First-principles data

rev-vdW-DF2//r2SCAN+rVV10 gives H2O adsorbed on a full inhibitor layer of trimethoxy(propyl)silane (bound by Si(nPr)(OMe)3 + H* → SiC5H13O2* + CH4O; 2.8 per nm²) on amorphous SiO2 film surface with an areal OH density of 4.1/nm² (surface cell area 1.45 nm²) (remark: r2SCAN+rVV10 missed its lab check on layers' densities and losses; one patch of a glass that a learned potential made; the slab has a lower form) a molecular E_ads, negative for exothermic adsorption of -0.39 eV.
ωB97M-V with measured sublimation enthalpies predicts that the reaction IrH(PF3)4(g) + 9/4 O2(g) → Ir(s) + 4 POF3(g) + 1/2 H2O(g) (remark: this method missed its lab check) has a 298 K reaction enthalpy of -10.41 eV.